Computed values

crystal, space group, system, measured, functional, remark, result
chalcopyrite-type zinc germanium diphosphide, -, under biaxial strain of -1% in the (110) plane, -, DFT (LDA), -, "energy relative to the unstrained cell 2.320 meV/atom; mean in-plane stress, positive in tension -1.965 GPa"
SrPbTi₂O₆ (strontium lead titanium oxide), "Pmm2, #25", -, -, N12, -, formation energy -2.68 eV/atom
VW₂CN₂, "C2, #5", at p = 10 GPa, -, DFT-r2SCAN, -, longest distance from C to its first shell of neighbours 2.152 Å; change in volume -2.427 %
Al₄N₃Sb, "Pmm2, #25", -, -, DFT-PBEsol, -, formation energy -0.81 eV/atom
Al₂ZnSnN₄ (aluminum zinc tin nitride), "Pm, #6", at the lattice parameters of Sc₂ZnSnN₄, -, DFT-HSE06, -, calculated smallest direct gap 1.705 eV
V-Nb compound VNb₃, "Fm3̄m, #225", at the lattice parameters of TiNb₃, -, DFT-r2SCAN, doubtful, resistivity at 300 K 38.1 μΩ cm
A15 V₃Pt, "Pm3̄n, #223", -1.5% axial strain in the [110] direction, -, DFT-r2SCAN, without LO-TO splitting, highest zone-center phonon 278 cm-1
antiperovskite Mn₃PtN, -, -, -, DFT-r2SCAN, not the ground state; without LO-TO splitting, highest zone-center phonon 599 cm-1
Mn₃PdC (manganese palladium carbide), "Pm3̄m, #221", -, -, rSCAN, not the ground state, magnetic moment 2.26 μB/atom
Cs₂TaF₄ (cesium tantalum fluoride), "Fmmm, #69", -, -, DFT-PBEsol, doubtful: it relaxed to a cell whose proportions differ from the given one's by over 8%, calculated band gap 0.00 eV
Zr4Ti3NbGe4, I-42m, -, -, DFT-PBEsol, -, bulk modulus 143 GPa
Ti5WC3, P3m1, -, -, DFT (LDA), doubtful, density of states within about 0.2 eV of the Fermi level 0.836 states/eV per atom
ordered CrS₁.₅Se₀.₅, "P3m1, #156", at p = 2 GPa, -, LDA+U, -, calculated band gap 0.16 eV
Zr-Ti-Nb compound Zr₂TiNb₆, "Fmmm, #69", -, -, DFT-r2SCAN, -, density of states within about 0.4 eV of the Fermi level 1.389 states/eV per atom; highest zone-centre vibration of the computed cell 187.3 cm⁻¹; energy of mixing from TiNb2 and ZrNb2 in the I4/mmm structure 13.73 meV/atom
Na3UO4, I4/mmm, -, -, MACE-MPA-0 (machine-learned potential), -, shear modulus (Hill average) 43.46 GPa; Young's modulus (Hill average) 107.3 GPa; elastic constant C11 173.2 GPa; elastic constant C12 62.54 GPa; elastic constant C13 42.30 GPa; elastic constant C33 60.78 GPa
V-Pd compound V₂Pd, "Fmmm, #69", -, -, DFT-HSE06, doubtful: it includes the strain energy of another functional's geometry, formation energy -0.21 eV/atom
TePI, "P3m1, #156", -, -, rVV10, -, highest zone-centre vibration of the computed cell 282.8 cm⁻¹
Zr-Cu-Al compound ZrCu₂Al, "P6₃/mmc, #194", -, -, WC, doubtful: it includes the strain energy of another functional's geometry, formation energy -0.39 eV/atom
TaGe (tantalum germanide), "P6̄m2, #187", -, -, SCAN, -, volume 16.4 Å³/atom
trinickel carbide, "R3̄c, #167", -, "Ni3C (hexagonal, R-3c): formation enthalpy = 36 kJ/mol, or 0.0933 eV/atom (298 K)", MACE-MPA-0 (machine-learned potential), -, formation energy 0.04 eV/atom
Mg-Sc-Fe-Co compound MgSc₃FeCo, "I4/mmm, #139", -, -, DFT-PBEsol, doubtful: two programs disagree under PBEsol, density of states within about 0.4 eV of the Fermi level 0.655 states/eV per atom
CoGaGe, F-43m, -, -, vdW-DF3-opt2, -, volume 14.7 Å³/atom
Co-Cu-Ni compound Co₂Cu₅Ni, "P2/m, #10", -, -, DFT-HSE06, doubtful: the cell isn't fully relaxed, volume 12.1 Å³/atom
CsLuS₂O₈, "P3̄m1, #164", -, -, EV93, doubtful, hole mass (harmonic mean over directions) 5.181 m_e